Simulation summary

We ran r²SCAN+rVV10 on RbCu2Sb2 [C2/m] and found that its formation energy is -0.21 eV/atom. When hexagonal ZrFe3 [P6_3/mmc] is calculated with DFT-r2SCAN, the volume is 14.3 Å³/atom. We ran rev-vdW-DF2 on hexagonal WMo3Se8 [P-6m2] and found that its formation energy is -0.65 eV/atom. We ran DFT-r2SCAN on trigonal InGeSe3 [P-31m] and found that its volume is 26.9 Å³/atom. When the tetragonal In2SbAs (112) surface [P-4m2] is calculated with r²SCAN+rVV10, the ionization potential is 4.87 eV. When tetragonal CaMgGe [P4/nmm] is calculated with DFT-r2SCAN, the formation energy is -0.64 eV/atom. When monoclinic Bi7RuSb24S48 [Cm] is calculated with r²SCAN+rVV10, the formation energy is -0.29 eV/atom. When orthorhombic Co5Au3 [Cmmm] is calculated with DFT-r2SCAN, the volume is 13.7 Å³/atom.